Computed values

1. TaTe$_{3}$ in P2$_{1}$/m: optB86b-vdW (remark: doubtful: it includes the strain energy of another functional's geometry) energy of formation -0.28 eV per atom
2. TlHgInBr$_{3}$Cl$_{3}$ in P1: LAK (remark: doubtful: it includes the strain energy of another functional's geometry) energy of formation -1.13 eV per atom
3. LiAg$_{3}$ZrSe$_{4}$ in P$\bar{4}$3m: HSE06 energy of formation -0.84 eV per atom
4. MgCd$_{4}$Zn$_{3}$S$_{8}$ in Cm: SG4 (remark: doubtful: it includes the strain energy of another functional's geometry) energy of formation -0.70 eV per atom
5. Hf$_{2}$ZrTl$_{6}$Ga$_{3}$ in Fmmm: r2SCAN energy of formation 0.05 eV per atom
6. Rb$_{2}$CaZn$_{2}$Se$_{4}$ in C2/m: HSE06 energy of formation -1.33 eV per atom
7. MgSnPb$_{3}$Se$_{5}$ in Cm: optB88-vdW (remark: doubtful: it includes the strain energy of another functional's geometry) energy of formation -0.76 eV per atom
8. Mg3ZnO4 in Cm: r2SCAN energy of formation -2.56 eV per atom
9. CuIn2Sn2 in C2/c: PBEsol energy of formation -0.02 eV per atom
10. Ag2CuAsO4 in P1: r2SCAN energy of formation -0.77 eV per atom
11. BaInP in P4/nmm: PBEsol energy of formation -0.68 eV per atom
12. Hf$_{2}$TiSnZn$_{2}$N$_{2}$ in Amm2: HSE06 energy of formation -0.40 eV per atom